formula; symmetry; method; average nearest-neighbor distance around Te (CN = 3) [Å]
ZrSnS2Te2; Cm, no. 8; r2SCAN+D3(BJ); 2.936